{"compound": "antiperovskite Sr3PbO (111)", "system": "terminated by half a layer of O, with Sr3Pb beneath", "method": "r²SCAN+rVV10", "surface formation energy [J/m2]": 1.05}